Relaxed structures from a DFT study of C2H2 adsorbed on Ir(100)

They can include metastable forms and reference structures, such as a clean host or a free molecule. Learned potentials proposed many of the starting structures, and made any amorphous part.

A slab (C2H2Ir80), relaxed in rev-vdW-DF2 with the first 48 atoms held:
84
Lattice="10.9144 0 0 0 10.9144 0 0 0 22.5" pbc="T T F"
Ir 0 0 6
Ir 2.729 0 6
Ir 5.457 0 6
Ir 8.186 0 6
Ir 0 2.729 6
Ir 2.729 2.729 6
Ir 5.457 2.729 6
Ir 8.186 2.729 6
Ir 0 5.457 6
Ir 2.729 5.457 6
Ir 5.457 5.457 6
Ir 8.186 5.457 6
Ir 0 8.186 6
Ir 2.729 8.186 6
Ir 5.457 8.186 6
Ir 8.186 8.186 6
Ir 1.364 1.364 7.929
Ir 4.093 1.364 7.929
Ir 6.822 1.364 7.929
Ir 9.55 1.364 7.929
Ir 1.364 4.093 7.929
Ir 4.093 4.093 7.929
Ir 6.822 4.093 7.929
Ir 9.55 4.093 7.929
Ir 1.364 6.822 7.929
Ir 4.093 6.822 7.929
Ir 6.822 6.822 7.929
Ir 9.55 6.822 7.929
Ir 1.364 9.55 7.929
Ir 4.093 9.55 7.929
Ir 6.822 9.55 7.929
Ir 9.55 9.55 7.929
Ir 0 0 9.859
Ir 2.729 0 9.859
Ir 5.457 0 9.859
Ir 8.186 0 9.859
Ir 0 2.729 9.859
Ir 2.729 2.729 9.859
Ir 5.457 2.729 9.859
Ir 8.186 2.729 9.859
Ir 0 5.457 9.859
Ir 2.729 5.457 9.859
Ir 5.457 5.457 9.859
Ir 8.186 5.457 9.859
Ir 0 8.186 9.859
Ir 2.729 8.186 9.859
Ir 5.457 8.186 9.859
Ir 8.186 8.186 9.859
Ir 1.364 1.364 11.831
Ir 4.094 1.364 11.825
Ir 6.822 1.364 11.811
Ir 9.549 1.364 11.825
Ir 1.364 4.087 11.825
Ir 4.086 4.1 11.813
Ir 6.822 4.094 11.822
Ir 9.557 4.1 11.813
Ir 1.364 6.822 11.817
Ir 4.091 6.822 11.814
Ir 6.822 6.822 11.818
Ir 9.552 6.822 11.814
Ir 4.086 9.543 11.813
Ir 6.822 9.549 11.822
Ir 9.557 9.543 11.813
Ir 1.364 9.556 11.825
Ir 2.735 2.733 13.642
Ir 10.908 2.733 13.642
Ir 2.731 5.459 13.639
Ir 5.453 5.468 13.638
Ir 8.19 5.468 13.638
Ir 10.912 5.459 13.639
Ir 2.731 8.184 13.639
Ir 5.453 8.175 13.638
Ir 8.19 8.175 13.638
Ir 10.912 8.184 13.639
Ir 2.735 10.91 13.642
Ir 10.908 10.91 13.642
Ir 5.47 2.733 13.696
Ir 8.173 2.733 13.696
Ir 5.47 10.91 13.696
Ir 8.173 10.91 13.696
C 6.822 0.643 15.178
C 6.822 2.085 15.178
H 6.821 0.084 16.125
H 6.822 2.644 16.124

A slab (C2H2Ir80), relaxed in rev-vdW-DF2 with the first 48 atoms held:
84
Lattice="10.9144 0 0 0 10.9144 0 0 0 22.5" pbc="T T F"
Ir 0 0 6
Ir 2.729 0 6
Ir 5.457 0 6
Ir 8.186 0 6
Ir 0 2.729 6
Ir 2.729 2.729 6
Ir 5.457 2.729 6
Ir 8.186 2.729 6
Ir 0 5.457 6
Ir 2.729 5.457 6
Ir 5.457 5.457 6
Ir 8.186 5.457 6
Ir 0 8.186 6
Ir 2.729 8.186 6
Ir 5.457 8.186 6
Ir 8.186 8.186 6
Ir 1.364 1.364 7.929
Ir 4.093 1.364 7.929
Ir 6.822 1.364 7.929
Ir 9.55 1.364 7.929
Ir 1.364 4.093 7.929
Ir 4.093 4.093 7.929
Ir 6.822 4.093 7.929
Ir 9.55 4.093 7.929
Ir 1.364 6.822 7.929
Ir 4.093 6.822 7.929
Ir 6.822 6.822 7.929
Ir 9.55 6.822 7.929
Ir 1.364 9.55 7.929
Ir 4.093 9.55 7.929
Ir 6.822 9.55 7.929
Ir 9.55 9.55 7.929
Ir 0 0 9.859
Ir 2.729 0 9.859
Ir 5.457 0 9.859
Ir 8.186 0 9.859
Ir 0 2.729 9.859
Ir 2.729 2.729 9.859
Ir 5.457 2.729 9.859
Ir 8.186 2.729 9.859
Ir 0 5.457 9.859
Ir 2.729 5.457 9.859
Ir 5.457 5.457 9.859
Ir 8.186 5.457 9.859
Ir 0 8.186 9.859
Ir 2.729 8.186 9.859
Ir 5.457 8.186 9.859
Ir 8.186 8.186 9.859
Ir 1.371 1.358 11.813
Ir 4.093 1.37 11.825
Ir 6.815 1.358 11.814
Ir 9.55 1.363 11.822
Ir 1.363 4.093 11.825
Ir 4.093 4.093 11.83
Ir 6.822 4.093 11.825
Ir 9.55 4.093 11.811
Ir 1.371 6.828 11.813
Ir 4.093 6.816 11.825
Ir 6.815 6.828 11.814
Ir 9.55 6.823 11.822
Ir 1.366 9.55 11.814
Ir 4.093 9.55 11.817
Ir 6.82 9.55 11.814
Ir 9.55 9.55 11.817
Ir 2.722 2.724 13.642
Ir 5.463 2.724 13.642
Ir 2.723 5.461 13.642
Ir 5.463 5.461 13.642
Ir 0.004 8.197 13.638
Ir 2.726 8.187 13.639
Ir 5.46 8.187 13.639
Ir 8.181 8.197 13.638
Ir 0.005 10.904 13.638
Ir 2.726 10.913 13.639
Ir 5.46 10.913 13.639
Ir 8.181 10.904 13.638
Ir 8.199 2.724 13.696
Ir 10.901 2.725 13.696
Ir 8.199 5.461 13.696
Ir 10.901 5.461 13.696
C 9.549 3.372 15.177
C 9.552 4.814 15.177
H 9.549 2.813 16.125
H 9.552 5.372 16.125
